First-principles data

Sc2AuAl2 (space group No. 127) | DFT-r2SCAN | wavelength of the dip in reflectivity: 610 nm | minimum reflectance of the dip: 46 %
ZnGaAl5 (space group P4/mmm) | DFT-r2SCAN | wavelength of the dip in reflectivity: 740 nm | minimum reflectance of the dip: 80 %